Task: estimate the r²SCAN result for Fe5B2 (space group Cmmm).
Answer: per-atom electron population of the occupied Fe(3d) states 6.7, occupied Fe 3d band center relative to the Fermi level -2.78 eV, per-atom electron population of the occupied B(2p) states 2.8 and occupied B 2p band center relative to the Fermi level -5.68 eV